First-principles data

Crystal	Symmetry	Case	Method	Remark	Surface formation energy [J/m²]
Heusler ZrCu2In(110)	-	4.5 Å film	vdW-DF-cx	doubtful: it includes the strain energy of another functional's geometry	1.81
barium titanium oxide(001)	No. 15	5.9 Å film	PBEsol+U	doubtful: it includes the strain energy of another functional's geometry	0.50
Mg-Sc-Ag compound Mg4Sc3Ag	No. 123	(110)-oriented surface, 4.9 Å film	DFT-LDA	doubtful: it includes the strain energy of another functional's geometry	1.19
TiVGe (titanium vanadium germanide)	No. 129	(101)-oriented surface, 9.5 Å film	MACE-MPA-0 (machine-learned potential)	-	2.42